{"compound": "amorphous SiO2 with 4.1 OH per nm²", "system": "N atom (in C2H8NOSi; bonded to 2 C and Si) of the adsorbed product of the step O-SiH(NMe2)2* + H2O → O-SiH(NMe2)(OH)* + HNMe2 (earlier: SiH(NMe2)3 binds at O-H and loses NMe2 as HNMe2), coverage 0.69 per nm²", "method": "PBEsol ΔSCF on r²SCAN+rVV10 geometries", "remark": "not checked against measurements; one small patch, and a learned potential made the glass; the surface is metastable, as it has a lower form; the product may have lower forms", "core-level N 1s binding-energy shift (relative to N bonded to 2 C and Si in gaseous SiH(NMe2)3) [eV]": 0.37}